First-principles data

RPBE//r2SCAN+rVV10 run on Ru(0001) surface, no adsorbates or surface termination groups, reaction Ni(CO)4 → Ni(CO)3* + CO* (dissociative adsorption), 1.01 nm² surface cell (remark: not checked against measurements; other bonds change too) finished: energy change on going from the separated reactants to the product = -2.21 eV